Computed values

## alpha-Al2O3, Tc at the Al position, charge +2, spin 1, about C1 symmetry, nucleus: O with 1 Tc at 1.85 Å and 3 Al at 1.90 to 2.12 Å, 1.85 Å from the atom with the most spin
PBEsol on HSE06 geometries results
¹⁷O A_iso: 0.66 MHz
uniaxial hyperfine constant b of the oxygen-17 nucleus (A∥ = a + 2b): -6.59 MHz
eQV_zz/h at the ¹⁷O nucleus: -2.30 MHz
spin density integrated over the atom's Voronoi cell: 0.082 electrons

## C interface diffusion at the Cu(111) ∥ Ru(0001) CSL interface, 13:12 surface cells in registry, relative rotation 16.1°, ruthenium strained by -2.7% and -2.7%
RPBE results
remark: the same calculation in r2SCAN missed its lab check; an idealized interface; metastable, as the host can rebuild around the defect
segregation energy relative to the most stable site in bulk Cu (negative = favourable): -2.03 eV

## (0001)-oriented wurtzite Ga0.67Sc0.33N between shorted (110)-oriented tantalum electrodes, 8 cation planes thick, ordered alloy with zigzag chains of the rarer cation, bcc Ta strained to fit the film, single domain, planes counted from the interface that the polarization points away from
r²SCAN+rVV10 results
remark: not checked against measurements; the electrode is strained by up to 6.4%; an interface reacted
out-of-plane polar offset Δz(cation–anion) at cation plane 1: 1.35 Å
out-of-plane polar offset Δz(cation–anion) at cation plane 2: 0.57 Å
out-of-plane polar offset Δz(cation–anion) at cation plane 3: 0.57 Å
out-of-plane polar offset Δz(cation–anion) at cation plane 4: 0.58 Å
out-of-plane polar offset Δz(cation–anion) at cation plane 5: 0.58 Å
out-of-plane polar offset Δz(cation–anion) at cation plane 6: 0.60 Å

## zinc-blende GeSi (F-43m), Rh at the Ge position, ordered approximant, zero net defect charge, unpaired electrons: 1
PBEsol (partly with r²SCAN force constants) + T-matrix and Boltzmann transport results
remark: the same calculation in r2SCAN missed its lab check; leaves out scattering by the defect's spin or reorientation; rough, as its electronic state depends on the k-points; the real, disordered material conducts heat much less well
threshold defect concentration (10% decrease in lattice thermal conductivity κ_lat, 300 K): 8.2e+17 cm^-3
threshold defect concentration (50% decrease in lattice thermal conductivity κ_lat, 300 K): 2.4e+19 cm^-3

## CuAu-I ordered InGaAs2 (P-4m2), interstitial Pd, an ordered alloy, in the lowest form on its migration path
r2SCAN meta-GGA results
remark: a rival form or path lies close; not checked against measurements
V_rel (q = 0): 8.0 Å^3

## gas-phase formation of SiBr3NHC(CH3)3 and HBr from SiBr4 and (CH3)3CNH2 by protonolysis
r²SCAN-D4//ωB97X-D3(BJ) results
remark: the same calculation in ωB97M-V missed its lab check on activation energies
activation enthalpy at 298 K relative to the separated reactants on the singlet surface: 34.8 kJ/mol

## amorphous In-Ga-Zn oxide (In:Ga:Zn = 2:3:1), Ga atom (bonded to 4 O; 3.57 Å from the defect) at an O vacancy holding two H (charge 0; as two H on metals; the missing O was bonded to 1 In, 2 Ga and 1 Zn; nearest metals Ga at 2.0 Å, Ga at 2.2 Å, In at 2.3 Å, Zn at 2.8 Å and Ga at 3.4 Å)
r2SCAN meta-GGA results
remark: not checked against measurements; a learned potential made the glass; with the core hole its sign may differ
ΔEB(Ga 1s, initial state) with respect to the pristine-film Ga average: -0.51 eV
Ga 1s binding energy shift in the initial-state approximation, relative to the same atom without the defect: 0.07 eV

## Si cluster model Si(OH)3-SiH2F undergoing Si-Si oxidation by aqueous peroxyacetic acid, 3 additional explicit water molecules, 1 M etchant, stepwise oxidation
PBE0-D3(BJ)/SMD//B3LYP-D4 results
remark: this method missed its lab check
relative Gibbs energy of the pre-reactive complex (25 °C, separated reactants as zero): 15.2 kJ/mol
Gibbs energy of the uncleaved intermediate referenced to infinitely separated reactants at 25 °C: 26.0 kJ/mol
free energy of the second transition state (formation of the Si-O bond with cleavage of the Si-Si and O-O bonds) with respect to the isolated reactants at 25 °C: 47.6 kJ/mol
Gibbs energy ΔG of the post-reactive complex relative to the reactants at infinite separation (25 °C): -547.9 kJ/mol